compound & system & functional & remark & result \\
\hline
the gas-phase reaction BeEt2 → BeEt + Et & - & ωB97M(2)//PBE0-D3(BJ) & not checked against measurements & BDE at 298 K 360.0 kJ/mol \\
the gas-phase reaction BMe2(OSiH3) → BMe2 + OSiH3 & - & PBE0-D3(BJ) & not checked against measurements & BDE at 298 K 601.7 kJ/mol; entropy of reaction at 298 K and 1 bar 168 J/(mol K) \\
the gas-phase reaction MoCl3(NMe2)2 → MoCl3(NMe2) + NMe2 & - & r2SCAN-D4//PBE0-D3(BJ) & not checked against measurements & BDE at 298 K 191.5 kJ/mol \\
gas-phase reaction ReCp(CO)2(thf) → ReCp(CO)2 + THF & thf: tetrahydrofuran & r2SCAN-D4//PBE0-D3(BJ) & not checked against measurements & BDE at 298 K 126.2 kJ/mol \\
the gas-phase reaction IrCp(CO)(PMe3) → IrCp(PMe3) + CO & - & ωB97M(2)//PBE0-D3(BJ) & not checked against measurements & BDE at 298 K 315.4 kJ/mol \\
gas-phase reaction TiMe(OMe)3 → TiMe(OMe)2 + OMe & - & CCSD(T)//PBE0-D3(BJ) & not checked against measurements & BDE at 298 K 433.6 kJ/mol \\
gas-phase reaction HfPhCl3 → HfCl3 + Ph & - & CCSD(T)//PBE0-D3(BJ) & not checked against measurements & BDE at 298 K 364.0 kJ/mol \\
gas-phase reaction Mo(CO)5(NCMe) → Mo(CO)4(NCMe) + CO & NCMe: acetonitrile & ωB97M-V//PBE0-D3(BJ) & this method missed its lab check & BDE at 298 K 143.6 kJ/mol; reaction Gibbs free energy at 298 K and 1 bar 93 kJ/mol; reaction Gibbs free energy at 500 K and 1 bar 58 kJ/mol; reaction Gibbs free energy at 700 K and 1 bar 22 kJ/mol \\
gas-phase reaction Mo(PhEt)2 → Mo(PhEt) + PhEt & PhEt: ethylbenzene & CCSD(T)//PBE0-D3(BJ) & not checked against measurements & BDE at 298 K 380.4 kJ/mol \\
gas-phase reaction Mo(CO)5(thf) → Mo(CO)5 + THF & thf: tetrahydrofuran & PBE0-D3(BJ) & this method missed its lab check & BDE at 298 K 102.4 kJ/mol; entropy of reaction at 298 K and 1 bar 161 J/(mol K) \\
gas-phase reaction Mg(thd)2 → Mg(thd) + thd & thd: 2,2,6,6-tetramethyl-3,5-heptanedionato & r2SCAN-D4//PBE0-D3(BJ) & not checked against measurements & BDE at 298 K 521.4 kJ/mol \\
gas-phase reaction Si(NHtBu)(NMe2)3 → Si(NMe2)3 + NHtBu & - & CCSD(T)//PBE0-D3(BJ) & not checked against measurements & BDE at 298 K 439.3 kJ/mol \\